{"formula": "reaction Ir(C2H4)2(Cp)* + H* → Ir(C2H4)2* + CpH* on Si-terminated IrSi(011) (axes b < a < c)", "xc": "optB88-vdW//rev-vdW-DF2", "remark": "the same calculation in rev-vdW-DF2 missed its lab check; the path may rise further; the barrier may be far too high, as the path may not begin at the reactant's lowest pose; only an estimate, as no saddle converged", "reaction barrier referenced to the separately adsorbed reactants [eV]": 1.46}
{"formula": "step MoF5* + H* → MoF4* + HF* on Mo(110) with a preadsorbed H coverage of 10.7 nm⁻²", "case": "A = 1.12 nm²", "xc": "r2SCAN+rVV10//rev-vdW-DF2", "remark": "the same calculation in rev-vdW-DF2 missed its lab check on clean surfaces' barriers; an adsorbed state may be short-lived; only an estimate, as no saddle converged", "reaction barrier referenced to the separately adsorbed reactants [eV]": 1.92}